DFT results

r²SCAN+rVV10 run on GaTiSbO6 in Pbcn finished: computed min. direct gap = 2.95 eV
DFT-r2SCAN run on trigonal SrYSnSb3 in P3m1 finished: mean atomic volume = 32.4 A^3/atom
DFT-r2SCAN run on monoclinic Li3Y2Fe5Te10 in C2/m (remark: the magnetic order is undecided) finished: magnetic moment = 0.00 μB/atom
PBEsol+DMFT at 600 K, paramagnetic run on orthorhombic Sr5V6O18 in Pmmm finished: DMFT mass enhancement 1/Z = 1.46, Sommerfeld parameter γ per f.u. in dynamical mean-field theory (DMFT) = 41.0 mJ/(mol K²), maximum DMFT instantaneous local moment √⟨m_z²⟩ = 1.60 Bohr magnetons, largest long-lived local moment along one axis in paramagnetic DMFT = 0.39 Bohr magnetons, PM-state E_gap (DMFT) = 0.0 eV
r²SCAN+U run on CuO in C2/c finished: formation enthalpy = -0.77 eV per atom; vs measured: CuO (tenorite, C2/c): formation enthalpy -157.3 kJ/mol (298 K)
DFT-r2SCAN run on K2Ba2SCl4 in C2/m finished: formation enthalpy = -2.44 eV per atom
DFT-r2SCAN run on triclinic VSi19CN29H10 in P1 finished: mean atomic volume = 10.2 A^3/atom
DFT-HSE06 run on monoclinic Zn2HfGeO6 in P21/c finished: magnetic moment = 0.00 μB/atom
r²SCAN+U run on NiGe2O5 in Cm finished: crystal density = 5.60 g/cm^3, energy relative to competing phases = 50 meV/atom
DFT-r2SCAN run on rhombohedral TiNbNi2 in R3m finished: largest atomic magnetic moment = 0.71 Bohr magnetons, magnetisation μ0M = 0.10 T, Fermi-level spin polarization magnitude = 3 %, E(lowest non-FM order) − E(FM) = 9 meV per magnetic atom
DFT-HSE06 run on orthorhombic SrFeN in Cmcm finished: HSE06-calculated average altermagnetic (AM) splitting of opposite-spin bands = 0.035 eV
r²SCAN+rVV10 run on trigonal ScZnPS in P3m1, (11-20) surface finished: surface energy γ = 1.04 J/m²
r²SCAN+U run on monoclinic Ba2VO4 in P21/c (remark: the magnetic order is undecided) finished: magnetic moment = 0.14 μB/atom
DFT-r2SCAN run on rhombohedral Sr2CrRuO6 in R-3 finished: formation enthalpy = -2.44 eV per atom
r²SCAN+U run on orthorhombic FeHfF6 in Immm finished: magnetic moment = 0.00 μB/atom
DFT-r2SCAN run on orthorhombic PbInTiS4 in Pnma finished: crystal density = 5.59 g/cm^3, energy relative to competing phases = 39 meV/atom, cohesive energy = 4.12 eV per atom, density of states at the Fermi level = 0.18 per eV per atom
DFT-r2SCAN run on tetragonal Fe2ZnGa in P4/mmm, (110) surface finished: work function = 4.14 eV
DFT-r2SCAN run on tetragonal Ge in I41/a finished: modulus of elasticity in shear = 53 GPa, E-modulus = 125 GPa; vs measured: Ge (Fd-3m): shear modulus 54.6 GPa, Young's modulus 131.7 GPa (298 K)
DFT-r2SCAN run on orthorhombic Al2IrO5 in Pnna finished: magnetisation μ0M = 0.00 T, E(lowest non-FM order) − E(FM) = -12 meV per magnetic atom
DFT-r2SCAN run on W2Ge in Cmcm finished: crystal density = 14.48 g/cm^3, energy relative to competing phases = 253 meV/atom, cohesive energy = 6.35 eV per atom, density of states at the Fermi level = 0.42 per eV per atom
DFT-HSE06 run on orthorhombic La2CuTi4O12 in Cmmm finished: largest atomic magnetic moment = 0.69 Bohr magnetons, magnetisation μ0M = 0.00 T, E(lowest non-FM order) − E(FM) = -169 meV per magnetic atom
DFT-HSE06 run on monoclinic YCu2O4 in C2/c finished: computed min. direct gap = 1.91 eV
DFT-r2SCAN run on RbAl(SeO4)2 in P-3 finished: modulus of elasticity in shear = 26 GPa, E-modulus = 60 GPa
r²SCAN+U run on orthorhombic BiMnO(BO3) in Pnma finished: modulus of elasticity in shear = 25 GPa, E-modulus = 67 GPa
DFT-r2SCAN run on CuMgAuO2 in Pmm2 finished: crystal density = 9.04 g/cm^3, energy relative to competing phases = 48 meV/atom, cohesive energy = 4.39 eV per atom, density of states at the Fermi level = 0.09 per eV per atom
DFT-PBEsol run on orthorhombic Nb2AsP in Pmn21, (120) surface finished: work function = 4.24 eV
r²SCAN+rVV10 run on GaMoSbSe5 in P-1 finished: magnetic moment = 0.00 μB/atom
DFT-r2SCAN run on TaMnSi2 in Pbam finished: crystal density = 9.09 g/cm^3, energy relative to competing phases = 16 meV/atom, cohesive energy = 5.59 eV per atom, density of states at the Fermi level = 0.39 per eV per atom
DFT-r2SCAN run on tetragonal PbF2 in P42/mnm finished: crystal density = 6.64 g/cm^3, energy relative to competing phases = 95 meV/atom, cohesive energy = 3.99 eV per atom; vs measured: PbF2 (phase not stated): density 8.44 g/cm³ (298 K), cohesive energy 244.2 kcal/mol (experimental atomization energy per formula unit)
DFT-r2SCAN run on rhombohedral MgCoAlGeO6 in R-3 finished: mean atomic volume = 9.0 A^3/atom
DFT-r2SCAN run on orthorhombic Tl2Ca2O5 in Cmc21 finished: mean atomic volume = 14.1 A^3/atom
r²SCAN+U run on CuCoScF7 in C2221 finished: largest atomic magnetic moment = 2.64 Bohr magnetons, magnetisation μ0M = 0.00 T, E(lowest non-FM order) − E(FM) = -8 meV per magnetic atom